Computed values

A W atom (in F5W; bonded to 5 F, and to Al of the surface) of the adsorbed product of the step WF6 → WF5* + F* on clean Al(111) surface (θ = 0.91 nm⁻²) was studied in RPBE ΔSCF on r²SCAN+rVV10 geometries (remark: not checked against measurements; the product may have lower forms; less sure for a transition metal in a compound), where its E_B(W 4f7/2) + Φ(adsorbate-free surface) − E_B(W 4f7/2 of W bonded to 6 F in gas-phase WF6) equals -8.47 eV. Within r²SCAN+rVV10 on rev-vdW-DF2 geometries, an ordered monolayer of the phosphonic acid C12H27O3P (R-PO(OH)2 → RPO3H* + H*, R = dodecyl, H* on a surface anion) on pristine (100) face of MgO (3.79 molecules/nm², 1 per cell) (remark: this kind of calculation missed its lab check; such changes were mostly too negative) is found to have a Φ_coated − Φ_uncoated (step in E_vac at zero band bending) of 1.09 eV. Within DFT (PBEsol), boron nitride (P63mc, no. 186) (hexagonal wurtzite, tensile loading parallel to [2-1-10], cell otherwise free to deform) is found to have a true tensile stress σ at ε = 1% of 8.96 GPa, a true tensile stress σ at ε = 2.5% of 21.4 GPa, a true tensile stress σ at ε = 5% of 39.6 GPa, a true tensile stress σ at ε = 7.5% of 54.9 GPa, a true tensile stress σ at ε = 10% of 67.3 GPa and a true tensile stress σ at ε = 12.5% of 77.4 GPa. Within DD-RSH-CAM, interstitial Ta in luzonite Ga3AlAs4 (P-43m, no. 215) (ordered phase of the alloy) (remark: a lower state may be missing; this method missed its lab check on levels) is found to have an emission linewidth at 300 K for hole capture by the +1 charge state of 0.22 eV. outward diffusion of H at the Ru(10-11) surface (the most weakly bound atom of an adsorbed layer of 10.6 H atoms/nm² (7 per cell), with the others left on the surface, from its most stable site up to 2.15 Å deep to that on the surface) was studied in BEEF-vdW on rescaled rev-vdW-DF2 geometries (remark: not checked against measurements; the saddle leads to a state with another adatom moved), where its overall energy barrier without zero-point correction equals 0.24 eV. Within PBEsol with a finer k-mesh on r²SCAN+rVV10 geometries, (0001)-oriented wurtzite ZnO between short-circuited (110)-oriented RhAl electrodes (8 cation layers thick, CsCl-type RhAl strained to match the film, abrupt interfaces, single domain) (remark: the same calculation in HSE06 missed its lab check; the electrode is strained by up to 6.0%; carriers spilled into the film in r2SCAN+rVV10, so barriers and fields reflect a pinned band edge, not the interface) is found to have a Φ_n (P pointing away from the interface) of -0.99 eV, an electron Schottky barrier height with polarization pointing toward the interface of 0.01 eV, a hole barrier Φ_h at the interface with negative bound polarization charge of 1.69 eV and a φ_Bp at the interface where P points from the film into the electrode of 0.69 eV. Within LAK on r²SCAN geometries, an O atom (bonded to 2 In and 2 Zn; 3.43 Å from the defect) at interstitial H (charge -1; as a hydroxyl; nearest metals Zn at 2.5 Å, Zn at 2.6 Å, Zn at 2.6 Å, Ga at 2.7 Å and In at 2.7 Å) in amorphous In-Ga-Zn oxide (In:Ga:Zn = 2:1:3) (remark: such values missed their lab check; a learned potential made the glass; it may ionize in a larger cell; metals trap two of the electrons, and in HSE06 such forms are almost never as stable as charge +1; the sign means little, as η is near 1) is found to have a nuclear quadrupole coupling constant C_Q of ¹⁷O of -1.95 MHz. Within DFT (PBEsol), Ni on a Si site at the Si-terminated NiSi2(111)/O-terminated α-quartz SiO2(0001) coincidence interface (one antisite atom per 0.88 nm², 7:4 coincidence of surface cells, 19.1° rotation, SiO2 strained by 2.4% and 2.4%) (remark: the same calculation in r2SCAN missed its lab check; an idealized interface, with no sites tried inside the SiO2; the partner has distorted; a lower, rearranged form isn't counted; the conductor would break within itself first; the bare oxygen-rich face may have a lower form) is found to have a ΔW_sep per antisite (Rice–Wang), antisite on the NiSi2 fracture surface, negative if embrittling of -0.66 eV. Within HSE06 ΔSCF on r²SCAN+rVV10 geometries, a surface O atom (bonded to 3 La, and to Al of the adsorbate; 0.7 Å below the adsorbate-free surface's top heavy atom) beside the adsorbed product of the step O-H* + AlMe2Cl → O-AlMeCl* + CH4 on hydroxylated (0001) surface of hexagonal La2O3 with 10.0 OH groups per nm² (θ = 0.83 nm⁻²) (remark: its lab check passed, but had no case like this; one of several forms of this termination; the surface is metastable, as it has a lower form; the product may have lower forms; a little less sure, as it converged slowly) is found to have a binding energy E_b of the oxygen 1s level with respect to the vacuum level of the surface without adsorbates (calibrated to one measured line) of 532.86 eV. amorphous Ga2O3 with one added Ga atom (total charge +3, sample mean over the set of cells) was studied in PBEsol on r²SCAN geometries (remark: not checked against measurements; a learned potential made the glass; a lower path may be missing), where its overall barrier to travel 10 Å from the most stable position equals 3.07 eV. Within LAK on r²SCAN+rVV10 geometries, 2H-WSe2 (P63/mmc) with a substitutional Sb_Se density of 3.2×10²⁰ cm⁻³ (1% of the Se sublattice) (bulk layered host at its undoped r2SCAN+rVV10 lattice constants, regularly spaced neutral dopants, without spin-orbit effects) (remark: the same calculation in HSE06 missed its lab check; the sampled k-points may miss some valleys) is found to have an optical (conductivity) effective mass of holes of 0.883 m₀ and an unscreened free-carrier plasma energy of 0.709 eV. A C atom (in a molecule with no bond to the surface; bonded to 3 H and N; one of 4 alike) of intact adsorbed SiMe2(NMe2)2 on amorphous Si3N4 surface with 4.3 NH2 and 4.3 NH groups per nm² (θ = 0.86 nm⁻²) was studied in r²SCAN ΔSCF on r²SCAN+rVV10 geometries (remark: not checked against measurements; one small patch, and a learned potential made the glass; the surface is metastable, as it has a lower form), where its C 1s binding energy shift relative to C bonded to 3 H and one N in gas-phase SiMe2(NMe2)2 equals -1.01 eV, its initial-state C 1s CLS (ref.: C bonded to 3 H and N in gas-phase BDMADMS) equals 0.09 eV and its C 1s final-state shift referenced to C bonded to 3 H and N in the free Me2Si(NMe2)2 molecule equals -1.10 eV.